First-principles data

AsBiKRb₅ (P3m1, No. 156) / r2SCAN / volume 46.7 Å³ per atom